{"formula": "In₂O₅Sn", "sg": "Cmcm", "case": "indium-site lead (PbIn), 1 in 8", "xc": "LDA", "remark": "doubtful: it includes the strain energy of another functional's geometry", "energy of substitution [eV]": 2.04}
{"formula": "MgC₂ (magnesium dicarbide)", "sg": "P4₂/mnm", "case": "magnesium-site barium (BaMg), 1 in 8", "xc": "PBEsol", "energy of substitution [eV]": 0.97}
{"formula": "Se₅TaTe₃W₃", "sg": "P3m1", "case": "selenium-site arsenic (AsSe) (site 1 of 5), 1 in 15", "xc": "HSE06", "remark": "doubtful: it includes the strain energy of another functional's geometry", "energy of substitution [eV]": 1.57}
{"formula": "ordered Mg₀.₅Zn₁.₅LaIn₂", "sg": "C222", "case": "indium-site cadmium (CdIn) (site 2 of 3), 1 in 12", "xc": "r²SCAN+rVV10+SOC", "energy of substitution [eV]": 0.31}
{"formula": "BaPtZn", "sg": "P6₃/mmc", "case": "barium-site rubidium (RbBa), 1 in 8", "xc": "HSE06", "energy of substitution [eV]": 1.61}
{"formula": "MgScIrNi", "sg": "F-43m", "case": "Pt substituting for Ir, 1 in 8", "xc": "r²SCAN+rVV10", "energy of substitution [eV]": -0.71}
{"formula": "AgGaV", "sg": "P4/nmm", "case": "vanadium-site tantalum (Ta_{V}), 1 in 8", "xc": "PBEsol", "energy of substitution [eV]": 0.48}
{"formula": "Co₇Ge₆Ti₄", "sg": "Im3̄m", "case": "germanium-site arsenic (AsGe), 1 in 12", "xc": "PET-OMat-S (machine-learned potential)", "energy of substitution [eV]": -0.21}